Crystal; Case; Theory; Remark; Result
a Si dangling bond (backed by three Si) near the interface of SiO2 on Si0.75Ge0.25(001) strained to Si; 0.8 Å into the Si0.75Ge0.25 from interface 2, total charge +1, reaction: Si-H + H in a bond of the channel → bare Si + H2; HISS; "one path at one site in one model; the H2 is bound to the site; the same calculation in HSE06 missed its lab check"; activation energy of the reverse reaction 0.44 eV
hydroxylated tetragonal SrTiO3(001), SrO-ended, with 3.3 OH that bridge two Sr and 3.3 lattice OH per nm²; etch step *Sr + *OH + HF(g) + NH3(g) → *Sr-F + H2O(g) + NH3(g) (HF turning OH into H2O, with NH3 as the proton's relay, with its F going to Sr), cell area 1.21 nm²; rev-vdW-DF2//r2SCAN+rVV10; "not checked against measurements; a barrierless path may exist; a higher saddle may lie on the way; the saddle covers only a later part of the step; the saddle covers only part of the step; the saddle may be that of another motion; the surface is metastable, as it has a lower form"; reverse barrier height referenced to the adsorbed products 0.37 eV
SiO2(0001) (α-quartz) with a surface hydroxyl density of 9.7 nm⁻² in the form of geminal silanols; etch step (*O)2SiF2 + HF(g) + HF(g) → (*O)SiF3 + *OH + HF(g) (HF breaking the Si-O back bond, with a second HF as the proton's relay), cell area 1.44 nm²; rev-vdW-DF2//r2SCAN+rVV10; "r2SCAN+rVV10 missed its lab check on barriers; a higher saddle may lie on the way; the saddle covers only a later part of the step; the saddle covers only part of the step"; reverse barrier height referenced to the adsorbed products 0.62 eV
otherwise H-passivated Si(001)-2×1 surface with non-rebonded SB steps; reaction CH3* + H* → CH4(g) (recombinative desorption) at two neighbouring atoms of a step's edge (Si-CH3 and Si-H), surface supercell of 4.73 nm²; RPBE//r2SCAN+rVV10; "r2SCAN+rVV10 missed its lab check on barriers; a spin crossing wasn't calculated; a state with two lone dangling bonds may have a lower, spin-polarized form; its electronic state is in doubt"; Eb,rev referenced to the adsorbed products 1.34 eV
Si0.5Ge0.5(100)(2×1) with one F per dimer atom; "etch step (*Ge)SiF3 + HF(g) → *GeH + SiF4(g) (HF breaking the last Si-Ge back bond; once the site has reacted with 2 F2), initial first coordination shell of one Si: F at 1.56, 1.59, 1.59 Å and Ge at 2.36 Å, in-plane cell area 1.22 nm²"; r2SCAN+rVV10; "this method missed its lab check on barriers; a higher saddle may lie on the way; one random arrangement of the alloy; other bonds change too; the saddle covers only a later part of the step; the saddle covers only part of the step"; reverse barrier height referenced to the adsorbed products 1.88 eV
undercoordinated C atom with three Si neighbours near the interface of 4H-SiC/SiO2 on the polar faces of the 4H-SiC; 0.8 Å into the 4H-SiC from interface 2, the C face, (000-1), of 4H-SiC against SiO2, total charge +1, reaction: C-H + H in a bond of the channel → bare C + H2; DFT-HSE06; "one path at one site in one model; an end point may not be fully relaxed; more than one step, with one saddle converged; this method missed its lab check"; activation energy of the reverse reaction 0.42 eV
hydroxylated α-Al2O3(0001), with 15.3 bridging OH per nm²; "reaction O-H* + O-SiH2(NHtBu)* → (O)2SiH2* + tBuNH2 (later ligand exchange; following O-H* + SiH2(NHtBu)2 → O-SiH2(NHtBu)* + tBuNH2; the grafted Si is bonded to one O of the surface), 1.37 nm² cell"; r2SCAN+rVV10; "this method missed its lab check on barriers; a higher saddle may lie on the way; the by-product is still bonded"; Eb,rev referenced to the adsorbed products 0.31 eV
otherwise clean Si(001)-2×1 with one P atom in the nearest like top site not bonded to the site; "reaction SiH2Cl* → SiH2* + Cl* (decomposition of an adsorbed fragment; the group's Cl moves to a surface Si atom that is three or more bonds from its site, and its Si atom bonds to a surface Si atom that is two bonds from its site) at the two atoms of one dimer (Si-SiH2Cl and Si-Cl), surface supercell of 2.36 nm²"; RPBE//r2SCAN+rVV10; "r2SCAN+rVV10 missed its lab check on barriers; a state with two lone dangling bonds may have a lower, spin-polarized form; its electronic state is in doubt"; reverse reaction barrier 1.09 eV
β-Si3N4 (0001) surface with NH2 and NH densities of 6.0 and 6.0 nm⁻², respectively; "reaction N-SiH2(NEt2)* + H → N-SiH2* + HNEt2 (ligand's removal by a hydrogen atom; following N-H* + SiH2(NEt2)2 → N-SiH2(NEt2)* + HNEt2; the grafted Si is bonded to one NH of the surface), surface supercell of 1.50 nm²"; HSE06-D3(BJ)//r2SCAN+rVV10; "not checked against measurements; its electronic state is in doubt; the saddle covers only part of the step"; Eb,rev referenced to the adsorbed products 0.17 eV
threefold-coordinated Si atom with one dangling bond and three C neighbours, near the interface between Al2O3 and 4H-SiC(0001); 0.8 Å into the 4H-SiC from interface 1, the Si face, (0001), of 4H-SiC against Al2O3, total charge 0, reaction: Si• + H2O → Si-OH + H; DFT-HSE06; "one path at one site in one model; an end point may not be fully relaxed; more than one step, with one saddle converged; the path dips below its end; not checked against measurements"; activation energy of the reverse reaction 0.65 eV
a regular In-O bond near the interface of amorphous SiO2 on amorphous InGaZnO4 (model 2); 0.4 Å into the amorphous SiO2 from interface 1, total charge 0, reaction: In-O + HF → In-F + H-O; DFT-r2SCAN; "one path at one site in one model; the bonds that change differ from those named; the end is hardly a minimum; not checked against measurements"; "activation energy of the reverse reaction 0.00 eV; EFS − EIS 1.23 eV"
two-Si-backed N dangling-bond trap near the Si4O5N2-on-Si(001) interface; 3.7 Å into the amorphous Si4O5N2 from interface 2, total charge 0, reaction: N• + H2 → N-H + H; RPBE; "one path at one site in one model; not checked against measurements"; activation energy of the reverse reaction 0.54 eV
missing O atom near the interface of amorphous Al2O3 with amorphous In3GaZn2O8; 6.7 Å into the amorphous In3GaZn2O8 from interface 2, total charge +2, reaction: H in the O vacancy + H on a nearby anion → the vacancy + H2; DFT-HSE06; "one path at one site in one model; an end point may not be fully relaxed; the end differs between HSE06 and r2SCAN; not checked against measurements"; "activation energy of the reverse reaction 0.52 eV; EFS − EIS -0.14 eV"
an N dangling bond (backed by two Si) near the interface of Si3N4 on the polar faces of Al0.25Ga0.75N; 5.5 Å into the amorphous Si3N4 from interface 1, the metal face, (0001), of Al0.25Ga0.75N against Si3N4, total charge 0, reaction: N• + H2 → N-H + H; DFT-HSE06; "one path at one site in one model; an end point may not be fully relaxed; more than one step, with one saddle converged; the path dips below its end; not checked against measurements"; activation energy of the reverse reaction 1.17 eV
a Si dangling bond (backed by three Si) near the interface of HfO2 on Si(001); 0.7 Å into the Si from interface 2, the lower (001) face of Si against HfO2, total charge 0, reaction: Si-H → bare Si + H in a nearby bond; RPBE; "one path at one site in one model; the products have a lower arrangement; the same calculation in HSE06 missed its lab check"; "activation energy of the reverse reaction 0.43 eV; EFS − EIS 1.25 eV"
an O vacancy near the interface of orthorhombic Hf0.5Zr0.5O2(100) on amorphous SiO2; 1.8 Å into the amorphous SiO2 from interface 1, total charge 0, reaction: Si-Si + H2 → Si-H + H-Si; HISS; "one path at one site in one model; may include a change elsewhere in the stack; the products have a lower arrangement; not checked against measurements"; "activation energy of the reverse reaction 2.31 eV; EFS − EIS 0.19 eV"
missing O atom near the interface of amorphous Al2O3 with amorphous InGaZnO4; 2.5 Å into the amorphous InGaZnO4 from interface 2, total charge +2, reaction: H in the O vacancy + H on a nearby anion → the vacancy + H2; DFT-r2SCAN; "one path at one site in one model; an end point may not be fully relaxed; not checked against measurements"; activation energy of the reverse reaction 0.82 eV
amorphous HfO2 with 6.7 OH per nm²; reaction O-H* + MoO2Cl2 → O-MoO2Cl* + HCl (first ligand exchange), 1.19 nm² cell; r2SCAN+rVV10; "this method missed its lab check on barriers; one patch of a glass that a learned potential made; other bonds change too; the saddle may be that of another motion"; "Eb,rev referenced to the adsorbed products 0.30 eV; overall activation energy, largest rise from any state to a later one, with desorption included 1.41 eV"
hydroxylated anatase TiO2(001), with 4.7 terminal OH per nm²; etch step *Ti + *OH + HF(g) + H2O(g) → *Ti-F + H2O(g) + H2O(g) (HF turning OH into H2O, with H2O as the proton's relay), 1.28 nm² cell; HSE06-D3(BJ)//r2SCAN+rVV10; "not checked against measurements; other bonds change too"; "reverse barrier height referenced to the adsorbed products 0.47 eV; overall energy barrier, desorption included (largest energy rise from any state to any later state) 1.08 eV"
unsaturated Ga bond with As_2O back-bonds near the interface of Al2O3 on cation-terminated In0.5Ga0.5As(001); 0.5 Å into the In0.5Ga0.5As from interface 2, the lower cation-terminated (001) face of In0.5Ga0.5As against Al2O3, total charge 0, reaction: among the atoms of Ga• + HF, a step that breaks In-As, In-F, Al-O and O-H and forms Ga-F, In-H and Al-F; LC-ωPBE; "one path at one site in one model; a more direct path may be much lower; the products have a lower arrangement; not checked against measurements"; activation energy of the reverse reaction 0.44 eV
AlN (10-10) surface, otherwise clean; "reaction In(CH3)3(g) + NH2* → NH(In(CH3)2)* + CH4(g) (exchange with a surface group; the two bonds swap partners) at a surface Al atom, H on an adjacent N, 1.23 nm² surface cell"; RPBE//r2SCAN+rVV10; "not checked against measurements; other bonds change too; the reference surface relaxed to a lower form; the surface rearranged as it relaxed"; Eb,rev referenced to the adsorbed products 1.48 eV
a-InGaZnO4 with 6.9 OH/nm²; "reaction O-H* + O-Sn(NMe2)3* → (O)2Sn(NMe2)2* + HNMe2 (later ligand exchange; following O-H* + Sn(NMe2)4 → O-Sn(NMe2)3* + HNMe2; the grafted Sn is bonded to two O of the surface), surface supercell of 1.16 nm²"; HSE06-D3(BJ)//r2SCAN+rVV10; "r2SCAN+rVV10 missed its lab check on barriers; one patch of a glass that a learned potential made; other bonds change too"; "Eb,rev referenced to the adsorbed products 0.09 eV; overall activation energy, largest rise from any state to a later one, with desorption included 2.58 eV"
trivalent silicon defect (neighbors: 2 Ge + 1 O) near the interface of Si-lattice-matched strained Si0.75Ge0.25(001) with a HfO2-on-SiO2 dielectric; 0.4 Å into the Si0.75Ge0.25 from interface 4, the lower (001) face of Si0.75Ge0.25 against SiO2, total charge 0, reaction: Si-H + NH3 → Si-NH2 + H2; r2SCAN+rVV10; "one path at one site in one model; the products have a lower arrangement; not checked against measurements"; "activation energy of the reverse reaction 1.41 eV; EFS − EIS 1.35 eV"
regular Ge-O bond near the interface of GeO2 on Ge(001); 1.4 Å into the amorphous GeO2 from interface 1, total charge 0, reaction: Ge-O + HF → Ge-F + H-O; r2SCAN+rVV10; "one path at one site in one model; may include a change elsewhere in the stack; the bonds that change differ from those named; more than one step, with one saddle converged; not checked against measurements"; activation energy of the reverse reaction 0.55 eV
a Si dangling bond (backed by two Si and one O) near the interface of HfSiO4 on Si(001); 0.6 Å into the Si from interface 2, the lower (001) face of Si against HfSiO4, total charge 0, reaction: Si• + H2O → Si-OH + H; DFT-HSE06; "one path at one site in one model; the bonds that change differ from those named; the released atom ends up bonded, not free; the products have a lower arrangement; not checked against measurements"; activation energy of the reverse reaction 0.70 eV